DFT results

r2SCAN+rVV10 run on P42/nmc tetragonal Hf₀.₅Zr₀.₅O₂:(Ta,N), Ta on 3.12% of cation sites, N on 1.56% of anion sites, σ = 0, single SQS configuration, Zr₁₆Hf₁₅TaO₆₃N (remark: not checked against measurements) finished: shortest edge of the pseudocubic cell = 5.063 Å, middle edge of the pseudocubic cell = 5.065 Å, longest edge of the pseudocubic cell = 5.192 Å
DFT (r2SCAN) run on 4H-SiC, Fᵢ–B_{C}, 4H polytype, charge 0, on the C site with 4 Si at 1.89 Å, atom: B with 1 F at 1.48 Å and 3 Si at 1.90 to 1.92 Å, part of the defect finished: Bader charge of B (ground state) = -1.52 e
HSE06 ΔSCF on r2SCAN geometries run on amorphous ternary oxide containing gallium and zinc in a mole ratio of 5 to 1, O atom (neighbours Ga at 1.82 Å (which has 4 O), Ga at 1.91 Å (4 O), Ga at 2.06 Å (6 O); 2.67 Å from the defect) at an O vacancy (charge 0; the missing O was bonded to 3 Ga; nearest metals Ga at 1.6 Å, Ga at 1.6 Å, Ga at 2.3 Å, Ga at 3.3 Å and Ga at 3.7 Å) (remark: not checked against measurements; a learned potential made the glass) finished: core-level O 1s binding-energy shift (relative to its element's mean in the defect-free film) = -0.10 eV
r2SCAN+rVV10 run on clean Si(100)-p(2×2) with buckled dimers, etch step Cl2(g) → 2 Cl (each on 1 Si) (Cl2 breaking its Cl-Cl bond), periodic surface cell, 1.18 nm² in area (remark: not checked against measurements) finished: reaction energy (from the separated reactants to the product) = -5.37 eV, reaction energy (from the separated reactants to the product, at the best site found) = -5.53 eV
ωB97M-V//ωB97X-D3(BJ) run on gaseous MoCl(NCMe)2, name: bis(acetonitrile)chloromolybdenum (remark: spin-contaminated) finished: C 2p share of the extra electron's orbital in the rearranged anion = 44 %, Mo 4d share of the extra electron's orbital in the rearranged anion = 24 %, N 2p share of the extra electron's orbital in the rearranged anion = 21 %, H 1s share of the extra electron's orbital in the rearranged anion = 6 %, root-mean-square radius of the extra electron's orbital in the rearranged anion = 1.9 Å
TASK run on Mo (remark: not checked against measurements) finished: product ρλ of resistivity and mean free path (constant mean free path) = 6.12 ×10⁻¹⁶ Ω m²
ωB97M-V//ωB97X-D3(BJ) run on the gas-phase dissociation CF3CHFCHF2⁺ → CHF2CHF + CF3⁺, parent molecule: 1,1,1,2,3,3-hexafluoropropane (remark: not checked against measurements) finished: dissociation energy at 0 K = 1.24 eV
DFT (r2SCAN) run on amorphous In2O3, O atom (bonded to 4 In; 2.95 Å from the defect) (the higher in shift of 2 such) at interstitial H (charge -1; as H on metal; nearest metals In at 1.8 Å, In at 1.9 Å, In at 2.8 Å, In at 2.9 Å and In at 3.5 Å) (remark: not checked against measurements; a learned potential made the glass; usually not the lowest form at this charge; without the cell's charged background, about 0.2 eV higher per unit of positive charge; with the core hole its sign may differ) finished: initial-state O 1s binding-energy shift (relative to its element's mean in the defect-free film) = 0.14 eV, initial-state O 1s binding-energy shift (relative to the same atom without the defect) = -0.03 eV
r2SCAN+rVV10 run on a-Ta₂O₅ with an OH site density of 4.7 sites/nm², reaction O-H* + Mo(C6H6)2 → O-Mo(C6H6)(C6H6·H)*, 1.27 nm² of surface per supercell (remark: one patch of a glass that a learned potential made; the slab has a lower form) finished: length of the new H-C bond in the product = 1.09 Å, length of the new Mo-O bond in the product = 2.13 Å
transition-state theory on ωB97M-V//r2SCAN+rVV10 run on H-covered Si₀.₅Ge₀.₅(001) 2×1 surface, epitaxially strained by −2.0% to match Si, reaction Si2H6(g) + H* → SiH3* + SiH4(g) (exchange with a surface group; the molecule's Si atom gives one of its own H atoms to the leaving group, and takes the surface's) at a surface Si atom, slab model with a 2.36 nm² lateral cell (remark: not checked against measurements; one random arrangement of the alloy) finished: log10 of the rate of crossing the barrier in s⁻¹ (from the gas at 1 Torr, per free site, 400 °C) = -8.5, log10 of the rate of crossing the barrier in s⁻¹ (from the gas at 1 Torr, per free site, 600 °C) = -5.9, log10 of the rate of crossing the barrier in s⁻¹ (from the gas at 1 Torr, per free site, 800 °C) = -4.3, log10 of the rate of crossing the barrier in s⁻¹ (from the gas at 1 Torr, per free site, 1000 °C) = -3.1, log10 of the rate constant of crossing the barrier in s⁻¹ (from the adsorbed state, 400 °C) = -1.4, log10 of the rate constant of crossing the barrier in s⁻¹ (from the adsorbed state, 600 °C) = 1.9
scalar-relativistic PBE0 run on isolated neutral La–Bi diatomic system, lowest potential curve found, separated-atom asymptote set to zero (remark: not checked against measurements; lacks spin-orbit coupling, which matters here) finished: interaction energy (1.2 Å apart) = 175.5 eV, interaction energy (1.3 Å apart) = 120.9 eV, interaction energy (1.4 Å apart) = 84.29 eV, interaction energy (1.5 Å apart) = 59.01 eV, interaction energy (1.6 Å apart) = 41.19 eV, interaction energy (1.8 Å apart) = 19.32 eV
DFT (r2SCAN) run on beta-Si₃N₄, Nb_{Si}, most stable geometry for each charge state (remark: not checked against measurements) finished: relaxation volume (charge -1, Fermi level at the valence band top) = 12.1 Å³, relaxation volume (charge -1, Fermi level at the conduction band bottom) = 9.8 Å³
PBEsol on rescaled r2SCAN geometries run on Al [Fm3̄m, No. 225], decohesion at a (111) layer of lithium atoms substituting for aluminum, Li areal density 3.63 nm⁻², i.e. 1 per 4 in-plane primitive cells, uncharged cell, interlayer spacing 2.30 Å at the cut (remark: not checked against measurements) finished: relaxed work of separation (both faces together) = 1.825 J/m²
r2SCAN+rVV10 run on SiH2(NHtBu)2 adsorbed on fluorinated α-Al2O3(0001), with 15.3 bridging F per nm², molecular adsorption, coverage 0.73 nm⁻² finished: shortest nonbonded distance from adsorbate H to surface F = 2.48 Å
r2SCAN on HSE06 geometries run on alpha-quartz SiO₂ [P3₂21, No. 154], Hᵢ–C_{Si}, charge 0, spin 1/2, about C1 symmetry, nucleus: O with 1 C at 1.33 Å and 1 Si at 1.60 Å, 1.33 Å from the atom with the most spin (remark: this charge is never the stable one; in a test radical the isotropic part was over 25% off the all-electron value) finished: isotropic ¹⁷O hyperfine coupling a = -67.1 MHz, axial ¹⁷O hyperfine coupling b (A∥ = a + 2b) = -15.2 MHz
RPA@r2SCAN on r2SCAN+rVV10 geometries run on Pca2₁ HfO₂, (001) film, ε_biax = -3%, homogeneous ferroelectric switching, layer-swapping path (polar to spacer, spacer to polar) (remark: not checked against measurements) finished: switching barrier = 85.6 meV per formula unit
DFT (r2SCAN) run on low-density amorphous InGaZnO₄ (5.53 g/cm³), In atom (bonded to 5 O; to 6 O without the defect; 2.42 Å from the defect) at an O vacancy (charge 0; the missing O was bonded to 1 In, 2 Ga and 1 Zn; nearest metals Zn at 1.5 Å, Ga at 1.7 Å, Ga at 2.3 Å, In at 2.4 Å and Ga at 3.7 Å) (remark: not checked against measurements; a learned potential made the glass; with the core hole its sign may differ) finished: initial-state In 1s binding-energy shift (relative to its element's mean in the defect-free film) = 0.33 eV, initial-state In 1s binding-energy shift (relative to the same atom without the defect) = 0.24 eV
CCSD(T)//ωB97X-D3(BJ) run on the gas-phase dissociative ionization e⁻ + MoOCl(NMe2) → MoOCl + NMe2⁺ + 2 e⁻ (remark: not checked against measurements; some of this molecule's thresholds have a large triples correction; a ground state's spin is unsure; the ion is taken intact, though it has a lower isomer) finished: thermochemical threshold energy at 0 K = 12.34 eV
HSE06 on r2SCAN geometries run on amorphous In-Ga-Zn-O (In:Ga:Zn = 4:1:1), In atom (bonded to 6 O; 2.67 Å from the defect) at an O vacancy (charge +2; the missing O was bonded to 3 In and 1 Zn; nearest metals Zn at 2.1 Å, In at 2.4 Å, In at 2.7 Å, In at 2.8 Å and Ga at 3.2 Å) (remark: such values missed their lab check, which had only other elements; a learned potential made the glass; includes a lasting rearrangement of the glass) finished: quadrupole coupling C_Q of ¹¹⁵In = 142 MHz
rev-vdW-DF2 on r2SCAN+rVV10 geometries run on one lithium atom on free-standing monolayer 1H-WS₂ with a vacancy of one tungsten and all its six sulfur neighbours (remark: not checked against measurements; the empty opening is metastable; leaving the opening costs more) finished: barrier to pass through the sheet from where it lands = 0.01 eV
r2SCAN+rVV10 run on one titanium atom on free-standing monolayer 1H-MoS₂ with a vacancy of one molybdenum and all its six sulfur neighbours (remark: not checked against measurements; the top is a crossing of two electronic states; the empty opening is metastable; assumes that the spin changes freely; leaving the opening costs more) finished: barrier to pass through the sheet from where it lands = 0.24 eV
r2SCAN+rVV10 run on silver cluster containing 5 atoms, supported on tungsten(110), unreacted with the surface (remark: this method missed its lab check) finished: energy of the heaped or upright form less the flat-lying form = 0.89 eV
optB88-vdW//rev-vdW-DF2 run on Si adatom on the Ru(0001) surface with an initial O areal density of 11.8 nm⁻², slab area 1.02 × 10⁻¹⁴ cm² per cell (remark: the same calculation in rev-vdW-DF2 missed its lab check on clean surfaces) finished: formation energy (against SiH4(g) and H2(g)) = -0.03 eV, change in adsorption energy from the clean surface (positive if weaker) = 1.11 eV
DFT (r2SCAN) run on intermetallic Li₂RhAl [F4̄3m, No. 216] (remark: not checked against measurements) finished: share of the projected density of states at the Fermi level (Li s orbitals) = 7 %, share of the projected density of states at the Fermi level (Li p orbitals) = 4 %, share of the projected density of states at the Fermi level (Rh s orbitals) = 7 %, share of the projected density of states at the Fermi level (Rh p orbitals) = 2 %, share of the projected density of states at the Fermi level (Rh d orbitals) = 34 %, share of the projected density of states at the Fermi level (Al s orbitals) = 5 %